Calculated properties

Crystal & Space group & Case & Functional & Remark & Result \\
\hline
wurtzite GaN & - & complex of substitutional Cd on the Ga site and substitutional Ge on the Ga site (Cd$_\text{Ga}$–Ge$_\text{Ga}$), charge +1, spin 1/2, about C1 symmetry, nucleus: N with 3 Ga at 1.90 to 1.93 Å and 1 Cd at 2.13 Å, 3.54 Å from the atom with the most spin & HSE06 & - & smallest-magnitude principal value of the ¹⁴N hyperfine tensor -1.43 MHz; nitrogen-14 hyperfine interaction tensor eigenvalue with the middle absolute value -1.46 MHz; principal ¹⁴N hyperfine coupling constant of largest magnitude 9.95 MHz; core polarisation term of the ¹⁴N isotropic HFCC -3.82 MHz \\
otherwise clean Ge(001)-2×1 & - & reaction GaCH3* → Ga* + CH3* (decomposition of an adsorbed fragment; the group's CH3 moves to a surface Ge atom that is three or more bonds from its site) bridging neighbouring atoms of two dimers in one row (Ge and Ge), 2.56 nm² cell & HSE06-D3(BJ)//r2SCAN+rVV10 & r2SCAN+rVV10 missed its lab check on barriers & E$_{a}$ 0.79 eV; reverse barrier height E$_{b}$,rev 1.06 eV \\
bare, unpassivated (0001) surface of the α polymorph of Al$_{2}$O$_{3}$ & - & Si atom (in Cl2Si; bonded to 2 Cl, and to 3 O of the surface) of the adsorbed product of the step SiCl3* → SiCl2* + Cl* (earlier: Si2Cl6 dissociates at its bond to SiCl3; SiCl3 = trichlorosilyl), coverage 0.73 per nm² & r2SCAN+rVV10 & the product may have lower forms & smallest bond length d(Si–Cl) 2.17 Å; max. Si-Cl bond distance 2.35 Å; minimum Si–O bond distance to the substrate 1.64 Å; Si-O bond length to surface (max) 1.74 Å; Δz above the uppermost heavy atom of the adsorbate-free surface 0.8 Å \\
Ru$_{2}$Al$_{3}$ & #139 & P interstitial migration, at the highest saddle for diffusion in three dimensions, P next to 2 Al and 4 Ru, host Al displaced off the lattice sites & r²SCAN & - & q$_{Bader}$(P) -0.97 e; volume of the P atom's Bader basin 14.2 Å^3 \\
monoclinic ZrO$_{2}$ & - & complex of substitutional Hf on the Zr site and substitutional Ta on the Zr site (Hf$_\text{Zr}$–Ta$_\text{Zr}$), charge 0, spin 1/2, about C1 symmetry, nucleus: O with 1 Ta at 2.04 Å and 2 Zr at 2.05 to 2.18 Å, 2.04 Å from the atom with the most spin & DD-PBE0 on HSE06 geometries & - & ¹⁷O isotropic hyperfine coupling constant 3.13 MHz; ¹⁷O anisotropic HFCC A$_{aniso}$ (A∥ = A$_{iso}$ + 2A_aniso) -2.38 MHz; eQV_zz/h at the ¹⁷O nucleus -1.34 MHz; spin density integrated over the atom's Voronoi cell 0.028 electrons \\
one adsorbed Ag atom on a (111)-oriented Pt substrate compressed by 1.5% along both in-plane directions & - & - & PBEsol & not checked against measurements & hopping diffusion barrier E$_{hop}$ along the lowest-barrier direction 0.118 eV \\
Cl diffusion along the Σ7 (321)[-111] symmetric tilt grain boundary in bcc Mo & - & - & r²SCAN & this method missed its lab check & substitutional chlorine energy relative to the most stable chlorine state there 0.25 eV; excess energy of the Cl_Mo–V_Mo defect complex over the most favorable Cl state there 0.85 eV; interstitial or interstitialcy Cl defect energy, with the most stable Cl state there as zero 0.00 eV \\
β-Ga$_{2}$O$_{3}$ & #12 & complex of substitutional C on the O site and substitutional Cl on the O site (C$_\text{O}$–Cl$_\text{O}$), charge 0, spin 1/2, on the O site with 3 Ga at a mean 1.91 Å and the O site with 4 Ga at a mean 2.01 Å, about Cs symmetry, nucleus: O with 3 Ga at 1.83 to 1.96 Å, 2.85 Å from the atom with the most spin, mean of 2 alike & HSE06 & this charge is never the stable one & ¹⁷O isotropic hyperfine coupling constant -18.8 MHz; ¹⁷O anisotropic HFCC A$_{aniso}$ (A∥ = A$_{iso}$ + 2A_aniso) -4.25 MHz; eQV_zz/h at the ¹⁷O nucleus 6.51 MHz; quadrupolar asymmetry parameter η$_{Q}$ 0.10; spin density integrated over the atom's Voronoi cell 0.026 electrons; s-orbital spin population in the atom's PAW sphere 0.002 electrons \\
clean NiSi(010) (Pnma setting, b the shortest axis) & - & S atom (bonded to 4 F, and to 2 Si of the surface) of intact adsorbed SF4, coverage 0.89 per nm² & RPBE ΔSCF on r2SCAN+rVV10 geometries & its lab check passed, but had no case like this; the thin slab distorts; the surface is metastable, as it has a lower form; at best metastable, as a reacted form is lower & S 2p3/2 BE (vs. E$_{F}$, one-point calibration to experiment) 166.77 eV \\
ZrSiO$_{4}$ (amorphous) & - & reaction Si-O + NH3 → Si-NH2 + H-O of one molecule with one Si-O bond, at one 1.64 Å bond picked as typical, with the attacked Si bonded to 4 O, and the leaving O to 2 Si at an angle of 120° to the bond & rev-vdW-DF2 on r2SCAN+rVV10 geometries & barely checked against measurements; a learned potential made the glass; other bonds change too; probably about 0.2 eV too low, to judge by coupled cluster on molecules; the search is unsure in glasses with a metal; the highest of 2 saddles; includes the molecule's move from another atom, where it may react more easily & energy barrier relative to the most stable pre-reaction complex at the bond 2.35 eV \\
β-Si$_{3}$N$_{4}$ (0001) facet functionalized with NH$_{2}$ at 6.0/nm² and NH at 6.0/nm² & - & C atom (in a molecule with no bond to the surface; bonded to H, 2 C and Ru; one of 8 alike) of intact adsorbed Ru(EtCp)2, coverage 0.67 per nm² & r2SCAN on r2SCAN+rVV10 geometries & - & ground-state QTAIM charge of C -0.10 e; Bader charge on core-ionised C, counting the hole's positive charge -1.22 e; increase in the adsorbate's Bader electron population with the core hole (an overestimate of the charge transfer) 0.05; highest minus lowest initial-state C 1s core-level shift (CLS) among like atoms 0.17 eV \\
wurtzite AlN & P63mc & Ca on Al's site next to a vacancy of N, net spin 0 μB at charge 0 and 1 μB at charge -1 & DD-r2SCAN & such barriers missed their lab check, and real ones can be far lower & E$_{b}$ (Marcus), electron capture, q = 0 0.14 eV \\
clean ($\bar{1}$11) face of HfO$_{2}$ in the monoclinic phase & - & surface Hf atom (bonded to 6 O, and to F of the adsorbate; 1.1 Å below the adsorbate-free surface's top heavy atom) beside intact adsorbed ClF3, coverage 0.76 per nm² & HSE06 ΔSCF on r2SCAN+rVV10 geometries & its lab check passed, but had no case like this; at best metastable, as a reacted form is lower; less sure for a transition metal in a compound & ΔBE(Hf 4f7/2) vs. the substrate peak 0.31 eV \\
manganese substituting for molybdenum next to one hydrogen adatom in free-standing monolayer 2H-MoSe$_{2}$ & - & - & rev-vdW-DF2 & the same atoms are lower as another defect; such values missed their lab check & (-1/0) charge transition level above the VBM 1.15 eV; (-1/0) charge transition level below the CBM 0.34 eV; (0/-1) charge transition level relative to the vacuum level -4.38 eV \\
TiSi$_{2}$O$_{6}$ (amorphous) & - & one Ar atom, at one cell's lowest site, centred 2.72 Å from the nearest atom of the undisturbed glass, closest contact Ar to O 2.95 Å & r2SCAN on r2SCAN+rVV10 geometries & not checked against measurements; a learned potential made the glass; bonds of the glass change; counted from a lower form of the glass & E(host + dissolved gas) − E(host) − E(free gas) 0.20 eV \\
defective α-AlF$_{3}$(01$\bar{1}$2) surface with one AlF$_{3}$ added as an ad-unit & - & reaction Al* + en(g) → Al(en)* (en = ethylenediamine) at the added Al atom (originally bonded to 5 F), 1.92 nm² cell & rev-vdW-DF2//r2SCAN+rVV10 & not checked against measurements & reaction energy of the ligand's uptake -2.92 eV \\
a-InGaZnO (In:Ga:Zn = 2:1:1) & - & O atom (neighbours Ga at 1.91 Å (which has 4 O), Zn at 1.96 Å (4 O), In at 2.24 Å (6 O), In at 2.33 Å (6 O); 2.3 Å from the defect) at an O vacancy (charge +2; the missing O was bonded to 1 In and 2 Ga; nearest metals In at 2.0 Å, Ga at 2.6 Å, Ga at 2.7 Å, Zn at 3.1 Å and Zn at 3.3 Å), 1 eV broadening, energy scale calibrated to ZnO's measured peak & r2SCAN with half a core hole & not checked against measurements; a learned potential made the glass & O K-edge XANES peak height (absolute cross section, peak 1 of 5) 0.91 Mb; cross section at the 2nd of 5 maxima in the O K-edge NEXAFS 0.82 Mb; σ$_{peak}$ (O K-edge XAS, peak 3 of 5) 0.88 Mb; σ$_{peak}$ (O K-edge, peak 4 of 5) 0.78 Mb; σ$_{peak}$ (O K-edge, peak 5 of 5) 0.49 Mb \\
surface reaction CoCl$_{2}$(ads) + SiCl$_{3}$(ads) → CoCl(ads) + SiCl$_{4}$(ads) on Co/Si-terminated CoSi$_{2}$(110) & - & - & harmonic transition-state theory on RPBE//rev-vdW-DF2 & the saddle is only one stage's, and another may be higher; a much lower path may exist; DFT didn't follow the whole path & log10 of the forward rate constant in site⁻¹ s⁻¹ at 200 °C and unit coverages -8.6; log10 of the forward rate constant in site⁻¹ s⁻¹ at 300 °C and unit coverages -4.8; log10 of the forward rate constant in site⁻¹ s⁻¹ at 400 °C and unit coverages -2.1; log10 of the reverse rate coefficient in s⁻¹ per surface site at 300 °C, for unit coverages of the reacting species -7.6 \\
gas-phase dissociative electron attachment e⁻ + Hf(NMe2)3(O2CH) → Hf(NMe2)2(O2CH) + NMe2⁻ & - & - & r2SCAN-D4//ωB97X-D3(BJ) & not checked against measurements & thermochemical onset at 0 K 3.57 eV \\
MoP & P-6m2 & Au migration by the vacancy mechanism, on Mo's site, paired with a vacancy of Mo & RPBE on r2SCAN geometries & the same calculation in r2SCAN missed its lab check; a structure wasn't relaxed in its final electronic state; a saddle isn't fully relaxed & activation energy of diffusion at a fixed vacancy concentration 3.39 eV \\
HNMe2 adsorbed on fluorinated hexagonal La2O3(0001), with 15.0 F per nm² & - & coverage 0.83 per nm², intact & rev-vdW-DF2//r2SCAN+rVV10 & not checked against measurements; one of several forms of this termination; the surface is metastable, as it has a lower form & E$_{ads}$ (negative for stable adsorption) -1.05 eV \\
ferroelectric orthorhombic (Pca2_1) HfO$_{2}$(111) sandwiched between short-circuited Au(111) electrodes & - & 6 cation planes thick, fcc Au strained to fit the film, abrupt single-domain model, polarization counted from cubic fluorite, at the interface that the polarization points away from & r2SCAN+rVV10 & not checked against measurements; the electrode is strained by up to 7.7%; an electrode reconstructed & number of contacts from film O to electrode Au, normalized by interface area 4.5 per nm²; shortest O(film)–Au(electrode) distance 2.11 Å; avg. contact length, film O to electrode Au 2.16 Å; number of contacts from film Hf to electrode Au, normalized by interface area 11.1 per nm²; shortest Hf(film)–Au(electrode) distance 3.37 Å; avg. contact length, film Hf to electrode Au 3.54 Å \\
amorphous In-Ga-Zn oxide (In:Ga:Zn = 3:1:1) & - & O atom (neighbours Ga at 1.90 Å (which has 4 O), In at 2.08 Å (5 O), In at 2.19 Å (6 O); 2.47 Å from the defect) at interstitial H (charge -1; as H on metal; nearest metals Zn at 1.6 Å, Ga at 1.8 Å, In at 3.1 Å, In at 3.3 Å and In at 3.3 Å) & HSE06 ΔSCF on r2SCAN geometries & not checked against measurements; a learned potential made the glass; usually not the lowest form at this charge; without the cell's charged background, about 0.2 eV higher per unit of positive charge & core-electron binding energy shift ΔCEBE of O 1s from the O mean in the defect-free film -0.64 eV \\
clean Ir(111) & - & ordered monolayer of the phosphonic acid C11H25O3P (R-PO(OH)2 → RPO3H* + ½ H2, R = undecyl), 3.93 molecules per nm², 1 per cell & rev-vdW-DF2 & this kind of calculation missed its lab check & monolayer thickness (top atom of the uncoated surface to top atom of the molecules, excluding H) 13.1 Å \\
the reaction Ru(dmbd)(CO)3(g) + 5 O3(g) → Ru(s) + 9 CO2(g) + 5 H2(g) & - & dmbd: 2,3-dimethylbutadiene & ωB97M-V with measured sublimation enthalpies & this method missed its lab check & enthalpy of reaction at 298 K -40.99 eV \\
a-InGaZnO (In:Ga:Zn = 1:1:4) & - & 11 non-hydroxyl O atoms (those within 4 Å of the defect) at interstitial H (charge +1; as a hydroxyl; nearest metals Zn at 2.4 Å, Zn at 2.4 Å, Zn at 2.5 Å, Zn at 2.7 Å and In at 2.7 Å) & r²SCAN & not checked against measurements; a learned potential made the glass; without the cell's charged background, about 0.2 eV higher per unit of positive charge & average initial-state O 1s core-level binding energy shift relative to the same atoms in the defect-free structure 0.14 eV \\
amorphous In-Zn-O with In:Zn = 2:1 & - & O atom (bonded to 4 In at 2.12 to 2.22 Å), defect-free, quenched sample 7 & HSE06 on r2SCAN geometries & such values missed their lab check; a learned potential made the glass & C_Q (e²qQ/h) of ¹⁷O 3.47 MHz \\
gaseous Zr(tBu)Cl3 & - & name: (tert-butyl)trichlorozirconium & binary-encounter-Bethe (BEB) theory on G0W0 levels//ωB97X-D3(BJ) & not checked against measurements & Maxwellian electron-impact ionization rate coefficient at T$_{e}$ = 2 eV 5.3e-16 m³/s; Maxwellian electron-impact ionization rate coefficient at T$_{e}$ = 3 eV 4.9e-15 m³/s; Maxwellian electron-impact ionization rate coefficient at T$_{e}$ = 5 eV 3.4e-14 m³/s; Maxwellian electron-impact ionization rate coefficient at T$_{e}$ = 10 eV 1.8e-13 m³/s \\
amorphous HfOF2 & - & reaction HfI* + F* + SiI4(g) → HfI2* + SiFI3(g) at a top Hf atom (originally bonded to 6 F), 1.39 nm² cell & rev-vdW-DF2//r2SCAN+rVV10 & not checked against measurements; a state may be metastable; one site of one small amorphous model & reaction energy of the ligand's uptake 0.06 eV \\
ZB GaAs & - & complex of a Ga antisite on the As site and substitutional S on the As site (Ga$_\text{As}$–S$_\text{As}$), charge 0, Cs symmetry & RPBE at r2SCAN's lattice & - & ⟨d(S–Ga)⟩ (defect S, 4 neighbors, 64-site cell, 1 k-point) 2.472 Å \\
the aqueous cleavage of the Ge-Si bond of Ge(SiH3)(OH)2-SiH3 (a cluster model of SiGe) by OH⁻ & - & 1 further explicit water, etchant at 1 mol/L, associative path & B3LYP-D4/C-PCM & this method missed its lab check; with so few waters the barrier may be far off; ωB97M-V's barriers for Ge and SiGe are far above those from measured etch rates & free energy difference at 25 °C between the two points that fix the ωB97M-V barrier (upper minus lower) 75.0 kJ mol⁻¹ \\
gaseous SiMe2(OtBu) & - & name: (tert-butoxo)dimethylsilicon & G0W0@ωB97X-D3(BJ)//ωB97X-D3(BJ) & not checked against measurements & ionisation energy of occupied level 7, counted from the highest, degenerate levels grouped 12.7 eV; ionisation energy of occupied level 8, counted from the highest, degenerate levels grouped 13.0 eV; ionisation energy of occupied level 9, counted from the highest, degenerate levels grouped 13.2 eV; ionisation energy of occupied level 10, counted from the highest, degenerate levels grouped 13.8 eV; ionisation energy of occupied level 11, counted from the highest, degenerate levels grouped 14.1 eV; ionisation energy of occupied level 12, counted from the highest, degenerate levels grouped 14.5 eV \\